DFT results

Crystal  Space group  System  Theory  Result
TiMoCN  P63mc  neutral Mo-on-Ti antisite, 32-atom cell  PBEsol+DMFT  max. long-lived d moment (PM state) 0.208 μB; largest equal-time local magnetic moment of any d shell 1.732 μB
GaAl3PAs3  Amm2  In substituting for Al (next to 4 As), 1 in 18  PET-OMAD-S+D3(BJ) (machine-learned potential)  substitution energy E_sub 0.6 eV
Co8Cu2NbTi  #8  -  SOGGA11  density of states N(E) averaged over approximately E_F ± 0.4 eV 1.494 states/eV per atom; spin polarization ratio near the Fermi energy -34.55 %; maximum spin magnetic moment on a single atom 1.211 μB
Ga4Pd6Y  #187  Zn_{Ga} (9-fold site), on 1 of 12 sublattice sites  r2SCAN  density of states N(E) averaged over approximately E_F ± 0.4 eV 0.384 states/eV per atom